DFT results

HfMn₄P₂ [P4₂/mnm, no. 136] / DFT-r2SCAN / c33 446.3 GPa / c44 143.6 GPa / Hill-averaged Poisson ratio 0.309 / aggregate compressional wave velocity VP 6.701 km/s / polycrystalline transverse sound velocity 3.521 km/s / Debye temperature ΘD from the average sound velocity 513.2 K
Cs₄RbCuSb₂ [R-3m, no. 166] / M06 / calculated largest energy gap near the Fermi level 1.683 eV / calculated energy separation between the highest filled and lowest empty states 1.683 eV
Mn8Os2SiGe [C2/m] / HSEsol / D(E) averaged from about 0.4 eV below to about 0.4 eV above EF 0.506 states/eV per atom / spin polarisation of the electronic states near the Fermi level -25.96 % / maximum atom-resolved spin moment 3.789 Bohr magnetons
Pb₄CdTe₅, thin (100)-oriented layer, about 8 Å thick ({322} on the underlying cubic axes), with Se for the outermost Te / DFT-PBEsol / mean nearest-neighbour (NN) spacing 2.869 Å / thickness t measured between outermost atomic centres 6.442 Å / separation between a replacement atom and the closest atom in the rest of the thin film 2.666 Å
stannite Cu₂ZnGeS₄, Sn-on-Zn substitution, 1 in 4 / DFT-r2SCAN / calculated largest energy gap near the Fermi level 0.527 eV / calculated energy separation between the highest filled and lowest empty states 0.527 eV; vs expt.: undoped Cu2ZnGeS4 (stannite, I-42m): band gap = 2.25 eV (300 K, direct)
Mo [Im-3m], Si substituting for Mo, 1 in 32 / DFT-PBEsol (remark: doubtful) / substitution energy -0.7 eV
LiAlO2 [I41/amd], (110) surface, 6.9 Å film / MACE-MPA-0 (machine-learned potential) / surface energy per unit area 1.8 J m-2
(11-20)-oriented PtPdNi₂ surface [R-3m, no. 166], 8.0 Å film / GAM / net magnetization 0.6 μB/atom
(010)-oriented Zr₂FeSi₂ surface [C2/m, no. 12], 7.7 Å film / SevenNet-0 (machine-learned potential) / surface energy per unit area 2.1 J m-2
Ni₂Cu₃Al₅ [Cm, no. 8] / MACE-MPA-0 (machine-learned potential) / volume per atom 14 Å³ per atom
stibioclaudetite (SbAsO₃), Si-on-Sb substitution, 1 in 8 / r2SCAN+D3(BJ) / total magnetization of the cell 1 Bohr magnetons / maximum atom-resolved spin moment 0.143 Bohr magnetons
(100)-oriented Fe₂Pd₈Sb surface [C2/m, no. 12], 6.7 Å film / HSE03 (remark: doubtful) / spin polarisation of the electronic states near the Fermi level -23.48 %